DFT results

At the PET-OMat-S (machine-learned potential) level, Ir2PtNi intermetallic (I-4m2) (+1.5% biaxial strain in (001), no Poisson relaxation) shows an elastic strain energy of 11.07 meV per atom and a mean in-plane stress σ∥ (positive = tensile) of 8.376 GPa.

At the PBEsol level, GaNbO4 (gallium niobium oxide) (C2/m) ((001)-plane biaxial strain: +1.5%) shows an elastic strain energy of 5.703 meV per atom and a mean in-plane stress σ∥ (positive = tensile) of 4.772 GPa.

According to PBEsol, zinc-blende BeS (ε_[110] = -2%, uniaxial) has an elastic strain energy of 3.145 meV per atom and an applied uniaxial stress (σ > 0 for tension) of -3.560 GPa.

At the r²SCAN level, SrLa2SnO6 (strontium lanthanum tin oxide) (R-3) (ε_[11-20] = -3%, uniaxial) shows an elastic strain energy of 6.422 meV per atom and an applied uniaxial stress (σ > 0 for tension) of -4.250 GPa.

According to PBEsol, InAsS (P2_1/m) (+2.4% [100] uniaxial strain, lateral dimensions fixed) has an elastic strain energy of 2.876 meV per atom and an applied uniaxial stress (σ > 0 for tension) of 1.713 GPa.

At the LDA level, hexagonal diamond Si (P6_3/mmc) ((11-20)-plane biaxial strain: -1%) shows an elastic strain energy of 2.805 meV per atom and a mean in-plane stress σ∥ (positive = tensile) of -2.231 GPa.

At the r²SCAN+D3(BJ) level, NaAgAl2S4 (sodium silver aluminum sulfide) (I-4) ((001)-plane biaxial strain: -2%) shows an elastic strain energy of 2.308 meV per atom and a mean in-plane stress σ∥ (positive = tensile) of -0.870 GPa.

According to SevenNet-0 (machine-learned potential), SrGeF6 (Fm-3m) ((111)-plane biaxial strain: -1.2%) has an elastic strain energy of 0.658 meV per atom and a mean in-plane stress σ∥ (positive = tensile) of -0.459 GPa.

According to PBEsol, Au2SbAsS4 (P1) ((010)-plane biaxial strain: -1%) has an elastic strain energy of 0.500 meV per atom and a mean in-plane stress σ∥ (positive = tensile) of -0.335 GPa.

At the GFN1-xTB (tight binding) level, zinc-blende SiGe (F-43m) (+1.2% biaxial strain in the (111) plane) shows an elastic strain energy of 3.139 meV per atom and a mean in-plane stress σ∥ (positive = tensile) of 1.788 GPa.

At the LDA level, cubic Na3Sb (+1% [001] uniaxial strain, lateral dimensions fixed) shows an elastic strain energy of 0.219 meV per atom and an applied uniaxial stress (σ > 0 for tension) of 0.299 GPa.

According to r²SCAN, HfZrO4 (I-4m2) (-0.75% biaxial strain in the (001) plane) has an elastic strain energy of 1.516 meV per atom and a mean in-plane stress σ∥ (positive = tensile) of -2.163 GPa.

At the CHGNet 0.3.0 (machine-learned potential) level, Ti4Cr intermetallic (I4/m) ((001)-plane biaxial strain: -1.5%) shows an elastic strain energy of 1.360 meV per atom and a mean in-plane stress σ∥ (positive = tensile) of -0.715 GPa.

According to r²SCAN+D4, cubic ZnS (ε_[001] = -1%, uniaxial) has an elastic strain energy of 0.353 meV per atom and an applied uniaxial stress (σ > 0 for tension) of -0.578 GPa.

According to r²SCAN+D3(BJ), CdZn2HgSeTe3 (Cm) (+2% biaxial strain in the (001) plane, other dimensions held) has an elastic strain energy of 7.401 meV per atom and a mean in-plane stress σ∥ (positive = tensile) of 1.913 GPa.

According to r²SCAN, chalcopyrite CdSiP2 (ε_[100] = +1.5%, uniaxial) has an elastic strain energy of 1.237 meV per atom and an applied uniaxial stress (σ > 0 for tension) of 1.260 GPa.

According to Stillinger-Weber (force field), Hg4Zn3Se2Te5 (R3m) ((11-20)-plane biaxial strain: +1.6%) has an elastic strain energy of 3.480 meV per atom and a mean in-plane stress σ∥ (positive = tensile) of 1.159 GPa.

According to PBEsol, Cu2ZnGeS3Te (Cm) (under +3% shear between [001] and [010]) has an elastic strain energy of 2.042 meV per atom and a stress in shear of 1.091 GPa.

At the optB88-vdW level, Ba4P2O (Cmce) ((001)-plane biaxial strain: +0.5%) shows an elastic strain energy of 0.305 meV per atom and a mean in-plane stress σ∥ (positive = tensile) of 0.296 GPa.

According to MACE-MPA-0 (machine-learned potential), GeSi10C (P3m1) ((11-20)-plane biaxial strain: -0.75%) has an elastic strain energy of 1.116 meV per atom and a mean in-plane stress σ∥ (positive = tensile) of -1.262 GPa.

At the PET-OMat-S (machine-learned potential) level, Sc3Zr2TiCo6 intermetallic (Cmmm) ((001)-plane biaxial strain: +1.2%) shows an elastic strain energy of 2.872 meV per atom and a mean in-plane stress σ∥ (positive = tensile) of 2.482 GPa.

At the PBEsol level, Cs2TiBr5I (I4mm) ((110)-plane biaxial strain: +0.5%) shows an elastic strain energy of 0.087 meV per atom and a mean in-plane stress σ∥ (positive = tensile) of 0.079 GPa.

According to r²SCAN+D3(BJ), MoSTe (R3m) (+2% biaxial strain in the (0001) plane, other dimensions held) has an elastic strain energy of 10.60 meV per atom and a mean in-plane stress σ∥ (positive = tensile) of 4.054 GPa.

According to PBEsol, half-Heusler LiZnAs (F-43m) (-1% uniaxial strain along [110]) has an elastic strain energy of 0.743 meV per atom and an applied uniaxial stress (σ > 0 for tension) of -1.113 GPa.